PBEsol predicts that Ti₂CSn (space group P6₃/mmc) (using the Ti₂CGe cell parameters) has a resistivity from phonons at 300 K (in the basal plane) of 8.013 μΩ cm, a resistivity from phonons at 300 K (along c) of 14.68 μΩ cm, an electron-phonon coupling constant λ of 0.214 and an electrons' mean free path at 300 K of 14.11 nm. Measurements on KHF2 (I4/mcm) find a formation enthalpy of -219.98 kcal/mol (298 K). PBEsol gives α-potassium hydrogen difluoride (space group I4/mcm) an energy of formation of -2.33 eV per atom. PBE+D3(BJ) gives ordered ZnS₀.₅Se₀.₅ (space group P3m1) (biaxial ε∥ = -1%, (0001) plane) a volume of 20.7 Å³ per atom. In experiments on CsCl (Pm-3m), the Poisson's ratio is 0.266 (CsCl type, 298 K, Hill average from single-crystal constants, ultrasonic pulse), the longitudinal speed of sound is 2.839 km/s (CsCl structure, polycrystal, derived from elastic constants and density, VRH average), the transverse speed of sound is 1.585 km/s (CsCl structure, polycrystal, derived from elastic constants and density, VRH average) and the Debye temperature is 166 K. PBEsol gives alpha-cesium chloride a Poisson's ratio (Hill average) of 0.255, a longitudinal speed of sound in a polycrystal of 2.815 km/s, a transverse speed of sound in a polycrystal of 1.614 km/s and an elastic Debye temperature of 165.6 K. PBEsol predicts that YScIn₂N₄ (space group R3m) has an elastic Debye temperature of 561.4 K. PBE0@PBE predicts that ordered Sn₀.₅Si₀.₅O₂ (space group I4₁/amd) has a theoretical band gap of 4.88 eV. Measurements on unstrained V (Im-3m) find a resistivity of 20 μΩ cm (293 K). PBEsol predicts that vanadium (space group Im3̄m) (biaxial ε∥ = -1%, (001) plane) has a resistivity at 300 K of 23.3 μΩ cm. LDA gives RuIr (space group P4/mmm) (using the NbIr cell parameters) a lowest optical phonon at the zone centre (negative if imaginary) of 89.39 cm⁻¹.